Computed values

We ran WC on the (110) surface of InGaSb2 [I-42d] (11.2 Å film) and found that its valence band maximum below the vacuum level is 4.44 eV.
When the (10-10) facet of NaICl2 [#194] (3.8 Å film) is calculated with DFT (LDA), the valence band maximum below the vacuum level is 5.91 eV.
When the (100) surface of Ga4P3Sb [I-42m] (11.2 Å film) is calculated with DFT-HSE06, the valence band maximum below the vacuum level is 4.83 eV.
When the (11-20) surface of CdGaAsS [R3m] (16.2 Å film) is calculated with DFT (LDA), the valence band maximum below the vacuum level is 5.53 eV.
We ran HSE06+D3(BJ) on a freestanding sheet of Te2As2S [#2] (2 layers) and found that its valence band maximum below the vacuum level is 5.52 eV.
We ran rVV10 on a freestanding sheet of InAlS3 [#12] (2 layers) and found that its valence band maximum below the vacuum level is 6.85 eV.
When the (001) surface of CdHg2SeO6 [P-1] (13.9 Å film) is calculated with DFT-r2SCAN, the valence band maximum below the vacuum level is 7.62 eV.
When the (100) facet of Cs2PdH4 [#136] (6.1 Å film) is calculated with WC, the valence band maximum below the vacuum level is 3.96 eV.
We ran DFT-PBEsol on the (101) facet of RbCaF3 [#127] (14.5 Å film) and found that its valence band maximum below the vacuum level is 7.56 eV.
When the (11-20) surface of PbSn2S3 [P-3m1] (4.1 Å film) is calculated with DFT-HSE06, the valence band maximum below the vacuum level is 5.20 eV.
We ran r²SCAN+D3(BJ) on a sheet of NbS2Br2 [C2/m] (3 layers) and found that its valence band maximum below the vacuum level is 5.79 eV.
When the (010) surface of HgZn4SeTe4 [Cm] (6.4 Å film) is calculated with DFT-r2SCAN, the valence band maximum below the vacuum level is 5.50 eV.